Calculated properties

compound & symmetry & theory & energy of formation [eV/atom] \\
\hline
hafnium trisulfide & P2₁/m, monoclinic & r2SCAN+D4 & -1.4 \\
HfTa2C3 & Immm & r2SCAN meta-GGA & -0.8 \\
CuCd2AlS4 & I-4 & r2SCAN+rVV10 & -0.9 \\
Y₄Pt₃Si & Pmm2, orthorhombic & r2SCAN meta-GGA & -1.2 \\